Computed values

GeSi5N8 [R-3m], neutral Ge-on-Si antisite (6-fold site), 28-atom cell by GGA-PBE -> mean outward displacement of first-shell atoms from the defect site 0.061 angstrom, displacement d_max of the most displaced host atom 0.067 angstrom
hexagonal Ca3Ag3AsP2 [No. 189] by AM05 -> elastic stiffness constant C44 50.31 GPa, max. Γ phonon freq. (computed cell) 268.6 cm^-1, excess enthalpy over a mechanical mixture of P-62m CaAgP and P-62m CaAgAs -0.643 meV/atom, Hill-averaged Poisson ratio 0.242, polycrystalline longitudinal sound velocity 4.981 km/s, shear sound speed (polycrystalline) 2.905 km/s
triclinic Os2Ru2GeSn3 [No. 1] by GGA-PBEsol -> mean bond length at the Os site for 13-fold coordination 2.911 angstrom
rhombohedral PbSiGe2 [No. 160] by LDA (remark: doubtful: it includes the strain energy of another functional's geometry) -> formation enthalpy 0.26 eV atom⁻¹
hexagonal LaGa2 [No. 191] by GGA-PBEsol -> a 4.296 angstrom, lattice parameter c 4.368 angstrom, theoretical density 6.622 g/cm3, mean distance to the closest neighbouring atom 2.755 angstrom, closest atom–atom distance 2.480 angstrom; vs measured: a = 4.32, c = 4.396 Å (AlB2 type)
α-quartz SiO2 [P3121] by LDA (remark: doubtful: it includes the strain energy of another functional's geometry) -> formation enthalpy -3.15 eV atom⁻¹; vs measured: formation enthalpy -217 kcal/mol, or -3.14 eV/atom (α-quartz)
orthorhombic KAgAlF5 [No. 47] by GGA-PBE -> cell volume per atom 15.8 Å³/atom
tetragonal NbNiAl2(100) surface [No. 119], 7.5 Å film by r²SCAN -> work function 4.03 eV
triclinic SbAsTa2O8 [No. 1] by MACE-MPA-0 (machine-learned potential) -> shear sound speed (polycrystalline) 2.540 km/s, elastic Debye temperature θD 350.6 K
NiCu, (11-20) film, about 7 Å thick ({110} on the underlying cubic axes) by LDA -> work function 4.84 eV
Sn2Ge2C [Cm], (010) surface, 3.9 Å film by r²SCAN -> theoretical Eg^dir 0.696 eV
monoclinic W3NbSe2Te6 [No. 6] by PBE+D3(BJ) -> formation enthalpy -0.24 eV atom⁻¹